We ran r2SCAN on r2SCAN+rVV10 geometries on the reaction La-O + CH3OH → La-OCH3 + H-O of one molecule with one La-O bond in LaAlO3 (amorphous) (single 2.79 Å bond chosen for low E_TS, 6 O around the attacked La and 4 La around the leaving O, whose other bonds make 87°, 127° and 130° with this one) (remark: the same calculation in r2SCAN+rVV10 missed its lab check on reaction energies; a learned potential made the glass; other bonds change too; the search is unsure in glasses with a metal; the molecule falls apart with no barrier; the attacked bond doesn't fully break) and found that its energy of the product minus that of the free molecule plus the empty glass is -0.57 eV.
When the reaction Si3H8* → SiH3SiH2SiH2* + H* on Si-terminated NbSi2(10-12) precovered with 7.8 CH3O per nm² (cell cross-section 1.53 nm^2) is calculated with RPBE//rev-vdW-DF2 (remark: not checked against measurements; the surface itself rearranges; an adsorbed state may be short-lived; it may split as it lands; the layer rearranges into a higher form than its reference, and a lower one may exist), the reaction energy at infinite separation of the adsorbed species is 1.56 eV.
When CHCHCH* → CHCHC* + H* on the Al-terminated NiAl(100) surface is calculated with optB88-vdW//rev-vdW-DF2 (remark: not checked against measurements), the reaction energy at infinite separation of the adsorbed species is 0.99 eV.
When the reaction O-H* + ZnEt2 → O-ZnEt* + C2H6 (first ligand exchange) on GaN(0001), with OH on three in four of the top Ga atoms and H2O on the rest (1.05 nm² cell) is calculated with RPBE//r2SCAN+rVV10 (remark: not checked against measurements; other bonds change too; the polar slab has an unscreened field), the reaction energy ΔE, separated reactants → separated products is -1.62 eV, the reaction energy from separated reactants to adsorbed products, before desorption is -1.49 eV and the energy needed to release the adsorbed product into the gas phase is -0.13 eV.
We ran r2SCAN+rVV10//rev-vdW-DF2 on the reaction CH3NH2* → CH2NH2* + H* on Mo/Si-terminated tetragonal MoSi2(110) (remark: not checked against measurements) and found that its reaction energy at infinite separation of the adsorbed species is 0.61 eV.
When the reaction Si-Si + H2 → Si-H + H-Si of one molecule with one Si-Si bond in SiOₓ (amorphous, x = 1.75, cell formula Si40O70) (min. found across such bonds) is calculated with r2SCAN+rVV10 (remark: this method missed its lab check on reaction energies; the glass is a bond-switching model), the energy of the product minus that of the free molecule plus the empty glass is -0.14 eV.
We ran optB88-vdW//rev-vdW-DF2 on the reaction Ti(N(CH3)2)2Cl2* → Ti(N(CH3)2)Cl2* + N(CH3)2* on Si/Ti-terminated C54-TiSi2(131) (axes a < b < c) (remark: this method puts whole depositions too far uphill) and found that its reaction energy at infinite separation of the adsorbed species is -0.86 eV.
We ran r2SCAN+rVV10//rev-vdW-DF2 on the dissociation Si2H6* → SiH3SiH2* + H* on the mixed Ru/Si-terminated RuSi(110) surface (CsCl structure) precovered with 6.2 CO per nm² (cell cross-section 0.97 nm^2) (remark: not checked against measurements; an adsorbate has partly split; an adsorbed state may be short-lived; it may split as it lands) and found that its reaction energy at infinite separation of the adsorbed species is -0.81 eV.
When the reaction SiFI2* → SiFI* + I* on Si/Ti-terminated Ti5Si3(0001) is calculated with r2SCAN+rVV10//rev-vdW-DF2 (remark: not checked against measurements; run without spin, with rev-vdW-DF2's change with spin added; the program warned about an electronic state), the reaction energy at infinite separation of the adsorbed species is -1.46 eV.
When the H-transfer step from adsorbed CH2CH(O)CCH to the Rh(100) surface, CH2CH(O)CCH* → CHCCH(CH)O* + H* is calculated with RPBE//rev-vdW-DF2 (remark: not checked against measurements), the reaction energy at infinite separation of the adsorbed species is 0.08 eV.
We ran RPBE//rev-vdW-DF2 on the H-transfer step from adsorbed CH4 to the Ir(100) surface, CH4* → CH3* + H* (remark: not checked against measurements) and found that its reaction energy at infinite separation of the adsorbed species is 0.02 eV.
We ran r2SCAN+rVV10 on the etch step (*Si)SiF3 + F(g) → *Si• + SiF4(g) (F• breaking the last Si-Si back bond; once the site has reacted with 2 F2) on Si0.5Ge0.5(100)-(2×1), with one F on each dimer atom (at a site where one Si atom starts bonded to F at 1.56, F at 1.58, F at 1.59, Si at 2.34 Å, 1.22 nm² cell) (remark: not checked against measurements; one random arrangement of the alloy) and found that its overall reaction energy, separated reactants to separated products is -4.20 eV.
When the reaction CH3* → CH2* + H* (decomposition of an adsorbed fragment; the group's H moves to a surface Ge atom that is three or more bonds from its site) at the two atoms of one dimer (Ge-CH3 and Ge-H) on Ge(001) 2×1 surface without co-adsorbates (periodic surface cell, 2.56 nm²) is calculated with HSE06-D3(BJ)//r2SCAN+rVV10 (remark: not checked against measurements; other bonds change too), the ΔE_rxn is 1.02 eV.
When the reaction B-O-H* + AlMe3 → B-O-AlMe2* + CH4 (next cycle's ligand exchange; following O-H* + BCl3 → O-BCl2* + HCl and then O-BCl2* + H2O → O-BCl(OH)* + HCl and then O-BCl(OH)* + H2O → O-B(OH)2* + HCl; the grafted B is bonded to one O of the surface) on (101) face of α-cristobalite (SiO2) bearing 4.9 single silanols (≡Si–OH) per square nanometre (slab area 1.63 nm² per cell) is calculated with r2SCAN+rVV10 (remark: not checked against measurements; other bonds change too), the overall reaction energy ΔE (isolated reactants → isolated products) is -2.74 eV, the reaction energy from isolated reactants to adsorbed products (before desorption) is -2.92 eV and the energy change on desorption of the product molecule (adsorbed → gas) is 0.19 eV.
When CH3CH2OH* → CH3CHOH* + H* on Mo(110) precovered with 10.7 CO/nm² (cell cross-section 1.12 nm^2) is calculated with r2SCAN+rVV10//rev-vdW-DF2 (remark: not checked against measurements; includes a transfer of charge that depends on the cell, and is probably overstated), the reaction energy at infinite separation of the adsorbed species is 0.10 eV.
When CHC(CH)N* dissociation to CHCCH* + N* on the CoSi2(110) surface exposing both Co and Si is calculated with optB88-vdW//rev-vdW-DF2 (remark: not checked against measurements), the reaction energy at infinite separation of the adsorbed species is 1.28 eV.